Simulation summary

[DFT (PBE)] magnesium sulfide [P6₃mc, hexagonal], (0001) biaxial strain, ε = +2.4%: calculated VBM–CBM gap = 3.30 eV